{"compound": "Y2HfB6", "space_group": "R-3m", "method": "r²SCAN", "remark": "doubtful: it includes the strain energy of another functional's geometry", "mixing enthalpy with respect to P6/mmm YB2 and P6/mmm HfB2 [meV/atom]": 38.47}